Computed values

bcc Mo Σ5 (310)[001] symmetrical tilt grain boundary with As impurity, one solute atom per 0.78 nm² by r2SCAN meta-GGA (remark: this method missed its lab check) => segregation energy from a substitutional site in bulk Mo (negative if bound) (most stable site) -1.01 eV